According to HSE06, Ra2LaPaO6 (R-3, no. 148) has a calculated band-gap energy of 5.3 eV.

According to r2SCAN, SrHgF4 (I41/amd, no. 141) has a calculated band-gap energy of 3.0 eV.